DFT results

PET-MAD-S 1.6 (machine-learned potential) gives Ag2GaAlS4 (#40) a heat of formation of -0.69 eV per atom.
rev-vdW-DF2 predicts that ScMnSe3 (#12) has a V/N of 23.2 Å³/atom.